DFT results

Na3V6N11 (P4bm), under 2.5 GPa pressure
functional: GGA-PBEsol
change in volume: -4.479 %

HfWO5 (I4mm), under 2.5 GPa pressure
functional: GGA-PBE
change in volume: -1.939 %

InAl3N4 (P3m1), under 4 GPa pressure
functional: GGA-PBEsol
change in volume: -2.116 %

BaHgF4 (R-3m), under 4 GPa pressure
functional: GGA-PBEsol
change in volume: -4.532 %